Q: What does DFT (r2SCAN) give for a Sb-for-C substitution in 3R β-CuCNS (sublattice concentration 1/8)?
A: The total magnetic moment per cell is 1 μ_B and the maximum local spin moment is 0.516 μ_B.

Q: What does r²SCAN+rVV10 give for a neutral O vacancy (next to 4 Nb) in Nb<sub>6</sub>Mn<sub>3</sub>O<sub>11</sub> (niobium manganese oxide) (P-3m1) (40-atom supercell) (remark: not the ground state; doubtful: the moment doesn't fit the electron count, so bands are partly filled on this k-mesh)?
A: The total magnetic moment per cell is 29.88 μ_B and the maximum local spin moment is 4.336 μ_B.